We ran r2SCAN on tetragonal NaCaBiO4 [P4_122] and found that its electronic permittivity by r2SCAN is 3.43. When double perovskite Ba2YNbO6 is calculated with r2SCAN, the electronic permittivity by r2SCAN is 4.43.